## PdHf5 (#65), +1% uniaxial strain along [100]
PET-OMAD-S (machine-learned potential) results
energy relative to the unstrained cell: 0.647 meV/atom
uniaxial stress, positive in tension: 1.058 GPa

## Cr7Ge (#200), -1% biaxial strain in the (111) plane
mBEEF results
density of states within about 0.2 eV of the Fermi level: 0.766 states/eV per atom